Formula & System & Method & Remark & Ru 3d5/2 binding energy shift relative to the substrate peak [eV] & Initial-state component of the Ru 3d5/2 binding energy shift with respect to the substrate line [eV] & Ru 3d5/2 XPS shift due to final-state effects, measured from the substrate's own peak [eV] \\
\hline
bare RuAl(110) & surface Ru atom (bonded to H, 6 Al and 4 Ru; level with the adsorbate-free surface's top heavy atom) beside reacted dicobalt hexacarbonyl tert-butylacetylene (split into C10H9Co2O4 (on Al and Ru), 2 × CO (on Ru) and H (on Ru)), coverage 1.00 per nm² & r²SCAN ΔSCF on r²SCAN+rVV10 geometries & its lab check passed, but had no case like this; other products may be lower & -0.10 & -0.01 & -0.09 \\